Calculated properties

optB88-vdW run on Ta5Mo4Pt (P4/mmm), (101) surface, 12.6 Å film (remark: doubtful: it includes the strain energy of another functional's geometry) finished: surface energy σ = 3.2 J/m2